## Hf3MoN4 (space group Pm-3m), (100) surface
r2SCAN results
specific surface energy: 1.58 J m-2